Calculated properties

pristine W(110), HfCl4 adsorbed on a full inhibitor layer of (dimethylamino)dimethyl(3,3,3-trifluoropropyl)silane (bound by SiMe2(C2H4CF3)(NMe2) → SiC6H13NF3* + CH3*; 1.3 per nm²), 1.48 nm² surface unit cell
functional: transition-state theory on r²SCAN+rVV10
remark: not checked against measurements; the inhibitors move aside, over an unknown barrier; with estimated vibrations
Arrhenius activation energy for molecular desorption (250 °C): 1.84 eV
log10 of the pre-exponential for desorption of the adsorbed molecule without reaction, in s⁻¹, at 250 °C: 18.3
150 °C rate constant for desorption as the intact molecule, as log10(k/s⁻¹): -3.7
250 °C rate constant for desorption as the intact molecule, as log10(k/s⁻¹): 0.5
350 °C rate constant for desorption as the intact molecule, as log10(k/s⁻¹): 3.4

dried amorphous SiO2 surface exposing strained Si sites (free OH density 1.4 nm⁻²), methoxo(methyl)bis(methylcyclopentadienyl)hafnium adsorbed, 1.45 nm² surface unit cell
functional: transition-state theory on HSE06-D3(BJ)//r²SCAN+rVV10
remark: not checked against measurements; one patch of a glass that a learned potential made; the slab has a lower form
Arrhenius activation energy for molecular desorption (250 °C): 2.06 eV
150 °C rate constant for desorption as the intact molecule, as log10(k/s⁻¹): -2.7
250 °C rate constant for desorption as the intact molecule, as log10(k/s⁻¹): 2.0
350 °C rate constant for desorption as the intact molecule, as log10(k/s⁻¹): 5.2
450 °C rate constant for desorption as the intact molecule, as log10(k/s⁻¹): 7.5

fluorine-functionalized amorphous HfO2 at a coverage of 6.7 F/nm², tetrakis(dimethylamido)hafnium adsorbed, 1.19 nm² surface unit cell
functional: transition-state theory on optB88-vdW//r²SCAN+rVV10
remark: not checked against measurements; one patch of a glass that a learned potential made; the slab has a lower form
Arrhenius activation energy for molecular desorption (250 °C): 2.57 eV
150 °C rate constant for desorption as the intact molecule, as log10(k/s⁻¹): -7.4
250 °C rate constant for desorption as the intact molecule, as log10(k/s⁻¹): -1.6
350 °C rate constant for desorption as the intact molecule, as log10(k/s⁻¹): 2.4
450 °C rate constant for desorption as the intact molecule, as log10(k/s⁻¹): 5.2

pristine Cu(100), MoCl5 adsorbed on a full inhibitor layer of butanethiol (bound by BuSH → C4H9S* + ½ H2; 5.9 per nm²), less one molecule per cell,, 1.01 nm² surface unit cell
functional: transition-state theory on optB88-vdW//r²SCAN+rVV10
remark: not checked against measurements; it binds more strongly between the inhibitors; the adsorbed precursor is ionized, so this holds only at about one per cell; the reference layer relaxed to a lower form; with estimated vibrations
Arrhenius activation energy for molecular desorption (400 °C): 1.66 eV
250 °C rate constant for desorption as the intact molecule, as log10(k/s⁻¹): 0.9
400 °C rate constant for desorption as the intact molecule, as log10(k/s⁻¹): 4.4
550 °C rate constant for desorption as the intact molecule, as log10(k/s⁻¹): 6.7

bare amorphous Al2O3, HfCl4 adsorbed on a full inhibitor layer of aniline (bound by aniline → C6H6N* + H*; 2.7 per nm²), 1.11 nm² cell
functional: transition-state theory on ωB97M-V//r²SCAN+rVV10
remark: not checked against measurements; one patch of a glass that a learned potential made; with estimated vibrations
Arrhenius activation energy for molecular desorption (250 °C): 1.44 eV
150 °C rate constant for desorption as the intact molecule, as log10(k/s⁻¹): 1.5
250 °C rate constant for desorption as the intact molecule, as log10(k/s⁻¹): 4.8
350 °C rate constant for desorption as the intact molecule, as log10(k/s⁻¹): 7.0

pristine Ru(0001), H2O adsorbed on a full inhibitor layer of methanethiol (bound by MeSH → CH3S* + ½ H2; 6.3 per nm²), 1.57 nm² surface unit cell
functional: transition-state theory on r²SCAN+rVV10
remark: this method missed its lab check on layers' densities and losses
Arrhenius activation energy for molecular desorption (250 °C): 0.53 eV
log10 of the pre-exponential for desorption of the adsorbed molecule without reaction, in s⁻¹, at 250 °C: 15.3
150 °C rate constant for desorption as the intact molecule, as log10(k/s⁻¹): 8.9
250 °C rate constant for desorption as the intact molecule, as log10(k/s⁻¹): 10.2
350 °C rate constant for desorption as the intact molecule, as log10(k/s⁻¹): 11.0
450 °C rate constant for desorption as the intact molecule, as log10(k/s⁻¹): 11.5

bare TiN(100), (ethylcyclopentadienyl)(pyrrolyl)ruthenium adsorbed, 1.16 nm² cell
functional: transition-state theory on optB88-vdW//r²SCAN+rVV10
remark: not checked against measurements; a lower, reacted state exists
Arrhenius activation energy for molecular desorption (250 °C): 1.58 eV
150 °C rate constant for desorption as the intact molecule, as log10(k/s⁻¹): -0.5
250 °C rate constant for desorption as the intact molecule, as log10(k/s⁻¹): 3.1
350 °C rate constant for desorption as the intact molecule, as log10(k/s⁻¹): 5.5
450 °C rate constant for desorption as the intact molecule, as log10(k/s⁻¹): 7.2

4H-SiC(0001), with one OH on each top Si atom, bis(ethylbenzene)molybdenum adsorbed, 0.98 nm² cell
functional: transition-state theory on rev-vdW-DF2//r²SCAN+rVV10
remark: not checked against measurements; an electron probably moves on adsorption; on the hexagonally stacked one of this polytype's two terraces
Arrhenius activation energy for molecular desorption (250 °C): 0.68 eV
150 °C rate constant for desorption as the intact molecule, as log10(k/s⁻¹): 10.0
250 °C rate constant for desorption as the intact molecule, as log10(k/s⁻¹): 11.6
350 °C rate constant for desorption as the intact molecule, as log10(k/s⁻¹): 12.6

pristine Mo(110), bis(cyclopentadienyl)dimethylhafnium adsorbed, 1.12 nm² surface unit cell
functional: transition-state theory on optB88-vdW//r²SCAN+rVV10
remark: not checked against measurements; the adsorbed molecule has a nearly broken bond
Arrhenius activation energy for molecular desorption (250 °C): 1.75 eV
150 °C rate constant for desorption as the intact molecule, as log10(k/s⁻¹): -1.1
250 °C rate constant for desorption as the intact molecule, as log10(k/s⁻¹): 2.9
350 °C rate constant for desorption as the intact molecule, as log10(k/s⁻¹): 5.6
450 °C rate constant for desorption as the intact molecule, as log10(k/s⁻¹): 7.5

β-phase Si3N4 (0001) facet with areal densities [Si-H] = 6.0 nm⁻² and [NH] = 6.0 nm⁻², MoCl5 adsorbed, 1.50 nm² surface unit cell
functional: transition-state theory on r²SCAN+rVV10
remark: not checked against measurements; includes a rearrangement of the surface; the adsorbed molecule has a nearly broken bond
Arrhenius activation energy for molecular desorption (250 °C): 0.84 eV
log10 of the pre-exponential for desorption of the adsorbed molecule without reaction, in s⁻¹, at 250 °C: 17.5
150 °C rate constant for desorption as the intact molecule, as log10(k/s⁻¹): 7.5
250 °C rate constant for desorption as the intact molecule, as log10(k/s⁻¹): 9.4
350 °C rate constant for desorption as the intact molecule, as log10(k/s⁻¹): 10.7
450 °C rate constant for desorption as the intact molecule, as log10(k/s⁻¹): 11.6

native-oxide model for ruthenium consisting of a disordered RuO2 layer on Ru(0001) with 3.8 OH per square nanometre, HfCl4 adsorbed on a full inhibitor layer of pyridine (bound by pyridine → pyridine*; 1.9 per nm²), less one molecule per cell,, 1.57 nm² surface unit cell
functional: transition-state theory on rev-vdW-DF2//r²SCAN+rVV10
remark: not checked against measurements; a better pose may have been missed; its electronic state is in doubt; one patch of a glass that a learned potential made; with estimated vibrations
Arrhenius activation energy for molecular desorption (250 °C): 2.22 eV
150 °C rate constant for desorption as the intact molecule, as log10(k/s⁻¹): -7.8
250 °C rate constant for desorption as the intact molecule, as log10(k/s⁻¹): -2.7
350 °C rate constant for desorption as the intact molecule, as log10(k/s⁻¹): 0.7

bare cubic TaN(100), distorted, MoCl5 adsorbed on a full inhibitor layer of butylphosphonic acid (bound by BuPO3H2 → PC4H10O3* + ½ H2; 5.2 per nm²), 1.54 nm² cell
functional: transition-state theory on rev-vdW-DF2//r²SCAN+rVV10
remark: not checked against measurements; each molecule is taken to wait as the bound ion; its electronic state is in doubt; the adsorbed precursor is ionized, so this holds only at about one per cell; the ideal slab's distortion is peculiar to this cell; with estimated vibrations
Arrhenius activation energy for molecular desorption (400 °C): 1.44 eV
250 °C rate constant for desorption as the intact molecule, as log10(k/s⁻¹): 2.9
400 °C rate constant for desorption as the intact molecule, as log10(k/s⁻¹): 6.1
550 °C rate constant for desorption as the intact molecule, as log10(k/s⁻¹): 8.0

Mo native oxide, modeled as a-MoO3 with 4.1 OH/nm², HfCl4 adsorbed on a full inhibitor layer of pyridine (bound by pyridine → C5H4N* + H*; 2.0 per nm²), 1.46 nm² surface unit cell
functional: transition-state theory on r²SCAN+rVV10
remark: not checked against measurements; its electronic state is in doubt; one patch of a glass that a learned potential made; with estimated vibrations
Arrhenius activation energy for molecular desorption (250 °C): 2.01 eV
log10 of the pre-exponential for desorption of the adsorbed molecule without reaction, in s⁻¹, at 250 °C: 17.8
150 °C rate constant for desorption as the intact molecule, as log10(k/s⁻¹): -6.2
250 °C rate constant for desorption as the intact molecule, as log10(k/s⁻¹): -1.6
350 °C rate constant for desorption as the intact molecule, as log10(k/s⁻¹): 1.5